First-principles data

orthorhombic Al3RhSc2Si2Y (Amm2) / DFT-PBEsol / density of states within about 0.4 eV of the Fermi energy: 0.344 states/eV per atom